r2SCAN+rVV10 gives the Wulff shape of monoclinic (P21/c) Hf0.5Zr0.5O2 (with water at a chemical potential of -1.5 eV from a free molecule's energy at 0 K, built from the faces (-101), (-111), (001), (010), (011), (100), (101), (110), (111)) (remark: not checked against measurements) an area share of the (011) faces of 10 %, an area share of the (110) faces of 10 % and an area share of the (101) faces of 0.0 %.